Calculated properties

An O atom (neighbours Ga at 1.86 Å (which has 4 O), Ga at 1.88 Å (3 O), Zn at 1.97 Å (4 O); 2.87 Å from the defect) at an O vacancy (charge +1; the missing O was bonded to 2 Ga and 1 Zn; nearest metals Ga at 1.7 Å, Zn at 2.9 Å, Ga at 3.0 Å, Ga at 3.1 Å and Ga at 3.3 Å) in non-crystalline In–Ga–Zn oxide with [In]:[Ga]:[Zn] = 1:3:2 was studied in DFT-r2SCAN (remark: a learned potential made the glass; this form is never the stable one in HSE06), where its s contribution to the local spin moment in the PAW sphere equals 0.009 electrons and its p-orbital spin population in the atom's PAW sphere equals 0.052 electrons.
the gas-phase reaction InH2Me → InH2 + Me was studied in ωB97M-V//PBE0-D3(BJ) (remark: not checked against measurements), where its bond dissociation enthalpy at 298 K equals 272.5 kJ mol⁻¹, its ΔG_rxn at 298 K and 1 bar equals 231 kJ mol⁻¹, its ΔG_rxn at 500 K and 1 bar equals 202 kJ mol⁻¹ and its ΔG_rxn at 700 K and 1 bar equals 173 kJ mol⁻¹.
Within optB88-vdW//rev-vdW-DF2, the loss of one H atom from adsorbed CH₃C(CH)OH to the Ru(0001) surface, leaving CH₃C(C)OH* and H* (remark: the same calculation in rev-vdW-DF2 missed its lab check) is found to have a reaction barrier measured from the adsorbed reactant of 0.24 eV.
Within CCSD(T)//ωB97X-D3(BJ), the gas-phase dissociative electron attachment e⁻ + SbH2(tBu) → SbH2 + tBu⁻ (remark: not checked against measurements) is found to have an Eth (thermochemical, 0 K) of 2.10 eV.